CuAu-ordered InGaP2 (P-4m2, No. 115)
functional: PBEsol
density: 4.521 g/cm³
mean distance to the nearest neighbour: 2.417 Å
lattice constant a: 3.989 Å
lattice constant c: 5.691 Å
mean distance from the P site to its 4 nearest neighbours: 2.452 Å

LaY2GaO6 (P3m1, No. 156)
functional: PBEsol
density: 6.133 g/cm³
mean distance to the nearest neighbour: 2.209 Å
lattice constant a: 3.641 Å
lattice constant c: 11.38 Å
mean distance from the Ga site to its 4 nearest neighbours: 2.084 Å

Al3NiN (Pm-3m)
functional: SevenNet-l3i5 (machine-learned potential)
shear modulus (Hill average): 63.68 GPa
Young's modulus (Hill average): 175.2 GPa
elastic constant C11: 349.4 GPa
elastic constant C12: 178.0 GPa
elastic constant C44: 52.11 GPa
Poisson's ratio (Hill average): 0.376

LaAuIn (P-62m, No. 189)
functional: WC
density of states within about 0.2 eV of the Fermi level: 0.501 states/eV per atom

3R-GaSe, biaxially strained by -1.2% in the (0001) plane
functional: PET-OMAD-S+D3(BJ) (machine-learned potential)
remark: without LO-TO splitting
top optical phonon: 312 cm-1
experiment: unstrained GaSe (γ, R3m): highest zone-centre phonon 307.4 cm⁻¹ (single crystal, 298 K, A1 mode, Raman scattering)

La2FeAlO6 (C2/m, No. 12)
functional: r2SCAN
remark: doubtful: it includes the strain energy of another functional's geometry
energy of formation: -3.23 eV/atom

Sb (Cmmm)
functional: PBEsol
density: 7.040 g/cm³
mean distance to the nearest neighbour: 3.042 Å
lattice constant a: 4.325 Å
lattice constant b: 4.367 Å
lattice constant c: 3.042 Å
shortest distance from Sb to another atom: 3.042 Å
experiment: Sb (R-3m): density 6.62 g/cm³ (as-cast)

P4NI (P3m1)
functional: rev-vdW-DF2
volume: 20.0 Å³/atom